W2O3I4 (C2/m), (100) surface by r²SCAN+rVV10 → surface energy σ 0.1 J m⁻²
Au2Al3 intermetallic (P-3m1), (0001) slab by DFT-r2SCAN → surface energy σ 0.9 J m⁻²
Mg3Ga3Al intermetallic (Imm2), (1 1 4) slab by DFT-r2SCAN → surface energy σ 0.8 J m⁻²
CaRhP (P213), (201) surface by DFT-r2SCAN → surface energy σ 1.3 J m⁻²
InAsTe (Pnma), (001) surface by r²SCAN+rVV10 → surface energy σ 0.2 J m⁻²
LaMoO4 (lanthanum molybdenum oxide) (C2/c), (1 3 -1) slab by r²SCAN+rVV10 → surface energy σ 1.2 J m⁻²
(2 2 -1)-oriented As2BBaKO8 surface (Cc) by DFT-r2SCAN → surface energy σ 0.6 J m⁻²
(0 0 1)-oriented ordered Mg0.5Cd0.5GeP2 surface (I-4) by DFT-r2SCAN → surface energy σ 0.9 J m⁻²
V2B3 (Cmcm), (131) surface by DFT-r2SCAN → surface energy σ 2.8 J m⁻²
CuCrSnS4 (copper chromium tin sulfide) (P4122), (0 0 1) slab by DFT-r2SCAN → surface energy σ 0.6 J m⁻²
(11-24)-oriented BCa3O3Sb surface (P63/mmc) by r²SCAN+rVV10 → surface energy σ 1.1 J m⁻²
MgPd3Sn intermetallic (C2/c), (1 5 -1) slab by DFT-r2SCAN → surface energy σ 1.2 J m⁻²